Computed values

When trigonal ordered Mg0.2Zn0.8Te in P3m1 (at 300 kelvin) is calculated with r2SCAN+rVV10, the median free path (heat carriers) is 270 nm, the median speed (heat carriers) is 1.9 km/s and the median lifetime (heat carriers) is 160 ps.
When triclinic K2Co(H2P2O7)2·2H2O in P-1 (at 300 kelvin) is calculated with r2SCAN+U, the lattice thermal conductivity within one 100 nm grain (a) is 1.3 W/(m K), the lattice thermal conductivity within one 100 nm grain (b) is 1.1 W/(m K) and the lattice thermal conductivity within one 100 nm grain (c) is 1.2 W/(m K).
When tetragonal ordered Mg0.25Hg0.75Te in I-42m is calculated with r2SCAN+rVV10 (remark: without LO-TO splitting), the highest zone-center phonon frequency is 251 cm⁻¹.
When n-type carriers in monoclinic NbAlO4 in P2/c is calculated with HSE06+SOC, the highest power factor over relaxation time (with a coefficient of at least 100 microvolt per K, 300 K) is 12 ×10¹⁰ W/(m K² s).